Calculated properties

When a Cl atom (in C3H7Cl2Si; bonded to Si, and to Ti of the surface; one of 2 alike) of reacted Si(nPr)Cl3 (split into C3H7Cl2Si (on Ti) and Cl (on Ti)) on pristine TiN (100) facet (surface coverage 0.86 nm⁻²) is calculated with RPBE ΔSCF on r2SCAN+rVV10 geometries (remark: not checked against measurements; other products may be lower), the core-level Cl 2p3/2 binding-energy shift (relative to Cl bonded to Si in gaseous Si(nPr)Cl3, after adding the adsorbate-free surface's work function) is -3.65 eV.
We ran r2SCAN ΔSCF on r2SCAN+rVV10 geometries on a Cl atom (bonded to Si, and to Ru of the surface) of intact adsorbed SiH3Cl on bare RuAl(110) (coverage 1.00 per nm²) (remark: not checked against measurements; at best metastable, as a reacted form is lower) and found that its Cl 2p3/2 BE shift (after adding the work function of the surface without adsorbates, reference: Cl attached to Si in SiH3Cl vapor) is -1.25 eV, its Cl 2p3/2 initial-state shift vs. Si-bound Cl in SiH3Cl(g), adsorbate-free surface work function added is 1.37 eV and its Cl 2p3/2 core-level shift minus its initial-state part, both relative to Cl bonded to Si in gas-phase SiH3Cl and with the adsorbate-free surface work function added is -2.62 eV.
When a Cl atom (in Cl2Si; bonded to Si; one of 2 alike) of the adsorbed product of the step N-SiCl3* + H → N-SiCl2* + HCl (earlier: SiCl4 binds at N-H and loses Cl as HCl) on β-Si3N4 (0001) facet functionalized with NH2 at 6.0/nm² and NH at 6.0/nm² (surface coverage 0.67 nm⁻²) is calculated with r2SCAN ΔSCF on r2SCAN+rVV10 geometries (remark: not checked against measurements; the product may have lower forms), the Cl 2p3/2 binding energy minus that of Cl bonded to Si in gaseous SiCl4 is -2.68 eV, the Cl 2p3/2 CLS in the initial-state approximation, relative to Cl bonded to Si in isolated SiCl4 molecules is -1.41 eV and the screening contribution to the Cl 2p3/2 binding energy shift with respect to Cl bound to Si in gaseous SiCl4 is -1.27 eV.
We ran PBEsol ΔSCF on r2SCAN+rVV10 geometries on a Cl atom (in Cl2HHfO2; bonded to Hf; one of 2 alike) of the adsorbed product of the step O-HfCl3* + H2O2 → O-HfCl2(OOH)* + HCl (earlier: HfCl4 binds at O-H and loses Cl as HCl) on α-cristobalite SiO2(101) with 4.9 single silanols per nm² (coverage 0.61 per nm²) (remark: not checked against measurements; the product may have lower forms) and found that its Cl 2p3/2 binding energy minus that of Cl bonded to Hf in gaseous HfCl4 is -1.31 eV.
When a Cl atom (in Cl2Ti; bonded to Ti; one of 2 alike) of the adsorbed product of the step O-H* + O-TiCl3* → (O)2TiCl2* + HCl (earlier: TiCl4 binds at O-H and loses Cl as HCl) on hydroxylated (0001) surface of α-Al2O3 with a bridging OH density of 15.3 nm⁻² (surface coverage 0.73 nm⁻²) is calculated with r2SCAN ΔSCF on r2SCAN+rVV10 geometries (remark: not checked against measurements; the product may have lower forms), the Cl 2p3/2 binding energy minus that of Cl bonded to Ti in gaseous TiCl4 is -3.68 eV, the Cl 2p3/2 CLS in the initial-state approximation, relative to Cl bonded to Ti in isolated TiCl4 molecules is -2.94 eV and the screening contribution to the Cl 2p3/2 binding energy shift with respect to Cl bound to Ti in gaseous TiCl4 is -0.74 eV.
When a Cl atom (bonded to Mo; one of 2 alike) of intact adsorbed MoOCl4 on (2×2)-O/Ru(0001) (0.25 ML, hcp hollow) (surface coverage 0.99 nm⁻²) is calculated with r2SCAN ΔSCF on r2SCAN+rVV10 geometries (remark: not checked against measurements; at best metastable, as a reacted form is lower), the Cl 2p3/2 BE shift (after adding the work function of the surface without adsorbates, reference: Cl attached to Mo in MoOCl4 vapor) is -3.08 eV, the Cl 2p3/2 initial-state shift vs. Mo-bound Cl in MoOCl4(g), adsorbate-free surface work function added is -1.11 eV and the Cl 2p3/2 core-level shift minus its initial-state part, both relative to Cl bonded to Mo in gas-phase MoOCl4 and with the adsorbate-free surface work function added is -1.97 eV.
When a Cl atom (in C10H10ClHf; bonded to Hf, and to Hf of the surface) of the adsorbed product of the step O-H* + HfCp2Cl2 → O-Hf(C5H5)2Cl* + HCl on hydroxylated (-111) surface of monoclinic HfO2 with 2.3 terminal and 2.3 bridging OH groups per nm² (surface coverage 0.76 nm⁻²) is calculated with PBEsol ΔSCF on r2SCAN+rVV10 geometries (remark: not checked against measurements; the product may have lower forms), the core-level Cl 2p3/2 binding-energy shift (relative to Cl bonded to Hf in gaseous HfCp2Cl2) is -0.15 eV.
When a Cl atom (bonded to Ta, and to Ni of the surface; Cl-Ta 2.44 Å, Cl-surface Ni 2.31 Å) of intact adsorbed TaCl5 on clean NiSi(010) (Pnma setting, b the shortest axis) (surface coverage 0.89 nm⁻²) is calculated with PBEsol ΔSCF on r2SCAN+rVV10 geometries (remark: not checked against measurements; the thin slab distorts; the surface is metastable, as it has a lower form; at best metastable, as a reacted form is lower), the Cl 2p3/2 BE shift (adsorbate-free surface's work function added, ref. Ta-bound Cl in TaCl5 gas, 2.27 Å from its non-H neighbor) is -2.65 eV.
We ran HSE06 ΔSCF on r2SCAN+rVV10 geometries on a Cl atom (in a molecule with no bond to the surface; accepting 2 H bonds from O) of intact adsorbed SiMe3Cl on amorphous InGaZnO4 with 6.9 OH per nm² (coverage 0.86 per nm²) (remark: not checked against measurements; one small patch, and a learned potential made the glass; the surface is metastable, as it has a lower form; partly dissociated, with a bond stretched by over 18%; at best metastable, as a reacted form is lower) and found that its Cl 2p3/2 core-electron binding energy (CEBE) shift referenced to Cl attached to Si in an isolated Si(CH3)3Cl molecule is -2.91 eV.
When a Cl atom (bonded to 3 Mo of the surface; one of 2 alike) of reacted Cl2 (split into 2 × Cl (on Mo)) on bare Mo(110) (coverage 0.89 per nm²) is calculated with PBEsol ΔSCF on r2SCAN+rVV10 geometries (remark: not checked against measurements; other products may be lower), the Cl 2p3/2 XPS chemical shift referenced to Cl bonded to Cl in gas-phase Cl2, with the work function of the surface without adsorbate added is -3.67 eV.
We ran PBEsol ΔSCF on r2SCAN+rVV10 geometries on a Cl atom (bonded to Si and Co of the surface; one of 2 alike) of reacted Cl2 (split into 2 × Cl (on Co and Si)) on bare CoSi2(111), ending in a Si-Co-Si trilayer (coverage 0.91 per nm²) (remark: not checked against measurements; other products may be lower) and found that its Cl 2p3/2 XPS chemical shift referenced to Cl bonded to Cl in gas-phase Cl2, with the work function of the surface without adsorbate added is -3.90 eV.
When a Cl atom (in Cl2Ti; bonded to Ti, and to W of the surface; one of 2 alike) of reacted TiCl4 (split into Cl2Ti (on W) and 2 × Cl (on W)) on bare W(110) slab (surface coverage 0.88 nm⁻²) is calculated with r2SCAN ΔSCF on r2SCAN+rVV10 geometries (remark: not checked against measurements; other products may be lower), the Cl 2p3/2 BE shift (after adding the work function of the surface without adsorbates, reference: Cl attached to Ti in TiCl4 vapor) is -2.14 eV, the Cl 2p3/2 initial-state shift vs. Ti-bound Cl in TiCl4(g), adsorbate-free surface work function added is 0.21 eV and the Cl 2p3/2 core-level shift minus its initial-state part, both relative to Cl bonded to Ti in gas-phase TiCl4 and with the adsorbate-free surface work function added is -2.35 eV.
When a Cl atom (bonded to Si of the surface) of the adsorbed product of the step Si-H* + MoCl5 → Si-Cl* + MoHCl4 on H/Si(100)-(2×1) (1 ML, one H per dimer atom) (surface coverage 0.85 nm⁻²) is calculated with r2SCAN ΔSCF on r2SCAN+rVV10 geometries (remark: not checked against measurements; the product may have lower forms), the Cl 2p3/2 binding energy minus that of Cl bonded to H in gaseous HCl is -3.57 eV, the Cl 2p3/2 CLS in the initial-state approximation, relative to Cl bonded to H in isolated HCl molecules is -0.42 eV and the screening contribution to the Cl 2p3/2 binding energy shift with respect to Cl bound to H in gaseous HCl is -3.15 eV.
We ran RPBE ΔSCF on r2SCAN+rVV10 geometries on a Cl atom (bonded to Zr, and to Ir of the surface; one of 2 alike) of intact adsorbed ZrCl4 on Ir(111) with a quarter monolayer of O adsorbed at fcc hollows in a (2×2) pattern (surface coverage 0.98 nm⁻²) (remark: not checked against measurements) and found that its Cl 2p3/2 BE shift (after adding the work function of the surface without adsorbates, reference: Cl attached to Zr in ZrCl4 vapor) is -2.13 eV.
When a Cl atom (bonded to Ga of the surface) of the adsorbed product of the step HfCl4 → HfCl3* + Cl* on bare GaAs(110) (coverage 0.74 per nm²) is calculated with r2SCAN ΔSCF on r2SCAN+rVV10 geometries (remark: not checked against measurements; the product may have lower forms), the Cl 2p3/2 binding energy minus that of Cl bonded to Hf in gaseous HfCl4 is -3.26 eV, the Cl 2p3/2 CLS in the initial-state approximation, relative to Cl bonded to Hf in isolated HfCl4 molecules is -1.37 eV and the screening contribution to the Cl 2p3/2 binding energy shift with respect to Cl bound to Hf in gaseous HfCl4 is -1.89 eV.
When a Cl atom (bonded to 3 Rh of the surface) of the adsorbed product of the step HfCl4 → HfCl3* + Cl* on bare Rh(111) slab (surface coverage 1.01 nm⁻²) is calculated with r2SCAN ΔSCF on r2SCAN+rVV10 geometries (remark: not checked against measurements; the product may have lower forms), the Cl 2p3/2 BE shift (after adding the work function of the surface without adsorbates, reference: Cl attached to Hf in HfCl4 vapor) is -2.46 eV, the Cl 2p3/2 initial-state shift vs. Hf-bound Cl in HfCl4(g), adsorbate-free surface work function added is 0.81 eV and the Cl 2p3/2 core-level shift minus its initial-state part, both relative to Cl bonded to Hf in gas-phase HfCl4 and with the adsorbate-free surface work function added is -3.27 eV.